Simulation summary

Cu7MnFe10O24 in C2/m, (110) surface
functional: r²SCAN
remark: may be polar
surface energy: 1.2 J/m²

V2Zn2O7 in P-1, No. 2
functional: r²SCAN
density: 4.06 g/cm³
cohesive energy: 5.16 eV/atom

GeSeS in Pmmn, No. 59
functional: r2SCAN+rVV10
density: 4.26 g/cm³
cohesive energy: 3.59 eV/atom
measured: GeSeS (β): density 3.6 g/cm³ (phase obtained by shock compression)

Sr2ZnI6 in P21/c
functional: r²SCAN
energy of formation: -1.5 eV per atom

Tb2MgS4 in Pca21
functional: TASK
remark: 4f levels left out
calculated excess of the least direct gap over the band gap in TASK: 0.00 eV

RuYSr3O6 in R-3c, No. 167
functional: HSE06
calculated band gap: 1.9 eV

SrNb2O5 in P2/m
functional: r²SCAN
volume: 13 Å³ per atom

MgGeTeO6 in P42nm, No. 102
functional: r2SCAN+U+rVV10
volume: 10 Å³ per atom

Pt6HfSc in Fm-3m, No. 225
functional: r²SCAN
net moment: 0.0 μB per atom

In3Lu2P5 in Pm, No. 6, no spin
functional: r2SCAN+rVV10
energy of formation: -0.9 eV per atom

BaSr3Pt5 in Pbcm
functional: r²SCAN
volume: 26 Å³ per atom

Mg2SiO4 in P1, No. 1
functional: an optimally tuned hybrid (PBE-based)
calculated excess of the least direct gap over the band gap, by the optimally tuned hybrid: 0.07 eV
tuned share of exact exchange at short range: 33.2 %
spread of the Wannier function that it's tuned on: 2.41 Å²

W2Ac2O7 in I41/a, No. 88
functional: r2SCAN+U
volume: 14 Å³ per atom

ZnAg2 in P-3m1, No. 164, no spin
functional: r²SCAN
volume: 16 Å³ per atom

Mn2CrCa2P2O2 in I4/mmm, No. 139
functional: r²SCAN
largest atomic moment: 3.53 μB
magnetisation: 0.00 T
lead of parallel spins over the best other order: -323 meV per magnetic atom

CuNi4Co in Pmmm, No. 47, (101) surface plane
functional: r²SCAN
work function: 4.9 eV

TaSe in P1, No. 1
functional: r2SCAN+rVV10
energy of formation: -0.7 eV per atom

SnNiCaN2 in P21/c, No. 14
functional: the learned potential PET-OMATPES, at its own relaxed structure and not DFT's
volume in a learned potential, at its own relaxed structure: 14.41 Å³ per atom
formation energy in a learned potential, at its own relaxed structures: -0.219 eV per atom
energy above rivals in a learned potential, at its own relaxed structures: 281 meV per atom

Pd2CoTe2 in C2, No. 5
functional: r²SCAN
bulk modulus: 76 GPa

CrGeV2O6 in R3, No. 146
functional: r2SCAN+rVV10
remark: the magnetic order is undecided
largest atomic moment: 2.36 μB
magnetisation: 0.00 T

Ag2BaSe2 in I41/amd, No. 141, (100) surface plane
functional: r²SCAN
remark: may be polar
surface energy: 0.5 J/m²

MgYLaO4 in P21/c, No. 14
functional: r²SCAN
energy of formation: -3.5 eV per atom

SrTi3O4 in P21
functional: r2SCAN+U
calculated least direct gap: 0.95 eV

Co2FeHf3N in Fd-3m, No. 227
functional: r²SCAN
density: 12.20 g/cm³
energy above competing phases: 26 meV/atom
cohesive energy: 6.20 eV/atom
states at Fermi level: 0.46 per eV per atom

CrCoN2 in P-4m2, No. 115
functional: PBEsol
largest atomic moment: 0.80 μB
magnetisation: 0.27 T
size of the spin polarisation at Fermi level: 19 %
lead of parallel spins over the best other order: 9 meV per magnetic atom

LuEr2C2 in P3m1, No. 156
functional: r²SCAN
density: 9.23 g/cm³
energy above competing phases: 9 meV/atom

MnVB2 in Amm2, No. 38, (001) surface plane
functional: r²SCAN
surface energy: 2.9 J/m²

Na3BO3 in P21/c, No. 14
functional: r²SCAN
density: 2.54 g/cm³
energy above competing phases: -73 meV/atom
cohesive energy: 4.70 eV/atom

CaPbB2O6 in R-3, No. 148
functional: r²SCAN
bulk modulus: 115 GPa

K2ScAlV8Si15O46 in P1
functional: r2SCAN+U+rVV10
remark: the magnetic order is undecided
net moment: 0.1 μB per atom

HgBaGe2O6 in P42/n, No. 86
functional: r²SCAN
volume: 17 Å³ per atom

ScLiO2 in I41/amd, No. 141
functional: DD-RSH-CAM
calculated excess of the least direct gap over the band gap by DD-RSH-CAM: 0.05 eV